Computed values

| compound | case | method | remark | stable defect charge state q from VBM to CBM of Si [e] |
|---|---|---|---|---|
| regular Si-Si bond with added S near the interface of nitrided SiO2 on Si(001) | 1.2 angstroms inside the silicon from interface 1 | r²SCAN | one site in one model; shallow levels aren't counted | 0.00 |